First-principles data

Q: What does DD-RSH-CAM give for Rh on Al's site in zinc-blende AlP [F-43m]?
A: The nearest-neighbour Rh–P distance, charge state +2 is 2.27 Å, the rhodium displacement from the lattice site in the +2 charge state is 0.07 Å, the nearest-neighbour Rh–P distance, charge state +1 is 2.29 Å, the rhodium displacement from the lattice site in the +1 charge state is 0.04 Å, the nearest-neighbour Rh–P distance, charge state 0 is 2.29 Å and the rhodium displacement from the lattice site in the 0 charge state is 0.25 Å.